Simulation summary

[PBE0-D3(BJ) on r2SCAN+rVV10 geometries] hydrogenated amorphous silicon carbonitride (a-SiCN:H, 39 at.% H, Si36N22C28H54 cell), reaction Si-N + HBr → Si-Br + H-N of one molecule with one Si-N bond, a single 1.77 Å bond taken as typical, Si under attack has 3 Si–N and 1 Si–C bonds, leaving N bridges 3 Si with angles of 118° and 122° to the attacked bond (remark: the glass is a bond-switching model): calculated gap of the cell at Γ (before the molecule comes) = 5.49 eV, calculated gap of the cell at Γ (in the product) = 5.64 eV